First-principles data

Calculations on a nitrogen–nitrogen defect pair (N_{O}–N_{O}) in monoclinic zirconia (#14) (charge +2, spin 1, on the O site with 3 Zr at a mean 2.09 Å and the O site with 3 Zr at a mean 2.09 Å, about C1 symmetry, nucleus: Zr with 6 O at 2.08 to 2.26 Å and 1 N at 2.29 Å, 3.04 Å from the atom with the most spin) with PBEsol on HSE06 geometries (remark: the ground state is unsure; the isotropic part is numerically unsure by about 3 MHz; the isotropic part lacks core polarization) yield an isotropic ⁹¹Zr hyperfine coupling a of -22.6 MHz.
With PBEsol on HSE06 geometries, we obtain for a carbon–magnesium defect pair (C_{O}–Mg_{Hf}) in HZO (#7) (polar orthorhombic phase, Hf and Zr in alternate (001) planes, charge +1, spin 1/2, on the O site with 2 Hf and 1 Zr at a mean 2.11 Å, about C1 symmetry, nucleus: Zr with 7 O at 2.10 to 2.30 Å, 2.98 Å from the atom with the most spin) (remark: this charge is never the stable one; the isotropic part is numerically unsure by about 3 MHz; the isotropic part lacks core polarization) an isotropic ⁹¹Zr hyperfine coupling a of -23.1 MHz.